formula & symmetry & functional & net magnetic moment μ [μ_B/atom] \\
\hline
As & I4/mmm, #139 & GGA-PBE & 0.00 \\